Compound	Space group	Case	Theory	Specific surface energy [J m⁻²]
Bi2SnZr6	P-62m, hexagonal	(10-10) face, film thickness 20.0 Å	DFT-r2SCAN	1.4